DFT results

ScMgAuZn (F-43m, No. 216)
functional: DFT (r2SCAN)
real part of the dielectric constant at a wavelength of 633 nm: -5.0
dielectric loss factor ε″ at 633 nm wavelength: 8.1

V3MoRu (C2/m, No. 12)
functional: DFT (r2SCAN)
real part of the dielectric constant at a wavelength of 633 nm: 2.2
dielectric loss factor ε″ at 633 nm wavelength: 34

Ti2MnCo3 (Cmmm, No. 65)
functional: DFT (r2SCAN)
real part of the dielectric constant at a wavelength of 633 nm: 19
dielectric loss factor ε″ at 633 nm wavelength: 21

Fe2PtAl (F-43m)
functional: DFT (r2SCAN)
real part of the dielectric constant at a wavelength of 633 nm: -5.9
dielectric loss factor ε″ at 633 nm wavelength: 19

SrPdAl2 (Cmcm, No. 63)
functional: DFT (r2SCAN)
real part of the dielectric constant at a wavelength of 633 nm: -5.4
dielectric loss factor ε″ at 633 nm wavelength: 9.0

YAg3Zn2 (P6_3/mmc, No. 194)
functional: DFT (r2SCAN)
real part of the dielectric constant at a wavelength of 633 nm: -15
dielectric loss factor ε″ at 633 nm wavelength: 10

LiMgGe (Pmmn, No. 59)
functional: DFT (r2SCAN)
real part of the dielectric constant at a wavelength of 633 nm: 11
dielectric loss factor ε″ at 633 nm wavelength: 3.5

La6AuSe5 (C2/m, No. 12)
functional: r2SCAN+rVV10
real part of the dielectric constant at a wavelength of 633 nm: -2.3
dielectric loss factor ε″ at 633 nm wavelength: 3.9

YBi2O4Te (P4/mmm, No. 123)
functional: DFT (r2SCAN)
real part of the dielectric constant at a wavelength of 633 nm: 3.7
dielectric loss factor ε″ at 633 nm wavelength: 1.1

Mg4TaRh5 (P4/mmm, No. 123)
functional: DFT (r2SCAN)
real part of the dielectric constant at a wavelength of 633 nm: -3.4
dielectric loss factor ε″ at 633 nm wavelength: 15

Y6Pt5Ag (Immm, No. 71)
functional: DFT (r2SCAN)
real part of the dielectric constant at a wavelength of 633 nm: -4.0
dielectric loss factor ε″ at 633 nm wavelength: 8.4

TiP-type ZrAs (P6_3/mmc, No. 194)
functional: DFT (r2SCAN)
real part of the dielectric constant at a wavelength of 633 nm: -2.9
dielectric loss factor ε″ at 633 nm wavelength: 16

La3Mg3AuTl2 (P-62m, No. 189)
functional: DFT (r2SCAN)
real part of the dielectric constant at a wavelength of 633 nm: -5.5
dielectric loss factor ε″ at 633 nm wavelength: 22

LaMg6Ag2 (P4/mmm, No. 123)
functional: DFT (r2SCAN)
real part of the dielectric constant at a wavelength of 633 nm: -16
dielectric loss factor ε″ at 633 nm wavelength: 18

Mg3Pd12Cu (P4/mmm, No. 123)
functional: DFT (r2SCAN)
real part of the dielectric constant at a wavelength of 633 nm: -9.0
dielectric loss factor ε″ at 633 nm wavelength: 16

Sc3Hf3NbN8 (R-3m, No. 166)
functional: DFT (r2SCAN)
real part of the dielectric constant at a wavelength of 633 nm: 2.5
dielectric loss factor ε″ at 633 nm wavelength: 0.71

Sc5NiPd2 (Pbam, No. 55)
functional: DFT (r2SCAN)
real part of the dielectric constant at a wavelength of 633 nm: -2.2
dielectric loss factor ε″ at 633 nm wavelength: 15

SrIn2Bi (P4/mmm, No. 123)
functional: r2SCAN+rVV10
real part of the dielectric constant at a wavelength of 633 nm: -15
dielectric loss factor ε″ at 633 nm wavelength: 15

cubic antiperovskite Sr3PbO
functional: r2SCAN+rVV10
real part of the dielectric constant at a wavelength of 633 nm: 8.5
dielectric loss factor ε″ at 633 nm wavelength: 9.0

NbMnPt6 (P4/mmm, No. 123)
functional: DFT (r2SCAN)
real part of the dielectric constant at a wavelength of 633 nm: 8.0
dielectric loss factor ε″ at 633 nm wavelength: 41

Zr2Nb3W (R-3m, No. 166)
functional: DFT (r2SCAN)
real part of the dielectric constant at a wavelength of 633 nm: 3.3
dielectric loss factor ε″ at 633 nm wavelength: 34

La2AgGa2 (C2/m)
functional: DFT (r2SCAN)
real part of the dielectric constant at a wavelength of 633 nm: -0.87
dielectric loss factor ε″ at 633 nm wavelength: 19

Sc3TeS (P2_1/m, No. 11)
functional: DFT (r2SCAN)
real part of the dielectric constant at a wavelength of 633 nm: -1.3
dielectric loss factor ε″ at 633 nm wavelength: 12

Mg2Cu3In3 (P6_3/mcm, No. 193)
functional: DFT (r2SCAN)
real part of the dielectric constant at a wavelength of 633 nm: -19
dielectric loss factor ε″ at 633 nm wavelength: 27

ScPdGa3 (Pm-3m)
functional: DFT (r2SCAN)
real part of the dielectric constant at a wavelength of 633 nm: 0.98
dielectric loss factor ε″ at 633 nm wavelength: 21

CaIn6Sn2 (P-3m1, No. 164)
functional: DFT (r2SCAN)
real part of the dielectric constant at a wavelength of 633 nm: -35
dielectric loss factor ε″ at 633 nm wavelength: 24

MgZn2Ga (P4/mmm, No. 123)
functional: DFT (r2SCAN)
real part of the dielectric constant at a wavelength of 633 nm: -39
dielectric loss factor ε″ at 633 nm wavelength: 36

BaAgZnSb2 (I-4m2, No. 119)
functional: r2SCAN+rVV10
real part of the dielectric constant at a wavelength of 633 nm: 6.9
dielectric loss factor ε″ at 633 nm wavelength: 11

Ta3GeC2 (P6_3/mmc, No. 194)
functional: DFT (r2SCAN)
real part of the dielectric constant at a wavelength of 633 nm: -5.5
dielectric loss factor ε″ at 633 nm wavelength: 23

Y2Au3Al5 (Ibam)
functional: DFT (r2SCAN)
real part of the dielectric constant at a wavelength of 633 nm: 0.39
dielectric loss factor ε″ at 633 nm wavelength: 15

FePd4Ag (Pmmm, No. 47)
functional: DFT (r2SCAN)
real part of the dielectric constant at a wavelength of 633 nm: -14
dielectric loss factor ε″ at 633 nm wavelength: 24

Hf2MoPd (P4/mmm, No. 123)
functional: DFT (r2SCAN)
real part of the dielectric constant at a wavelength of 633 nm: 2.8
dielectric loss factor ε″ at 633 nm wavelength: 22